Calculated properties

According to rev-vdW-DF2, solid Cu(S2CNMe2)2 (molecular crystal, space group C2/c, 4 formula units per primitive cell) has a mean Cu-S bond length of 2.346 Å, a shortest intermolecular S-H contact of 2.70 Å, a shortest intermolecular S-C contact of 3.40 Å, a shortest intermolecular S-S contact of 3.60 Å and a shortest intermolecular Cu-S contact of 2.61 Å.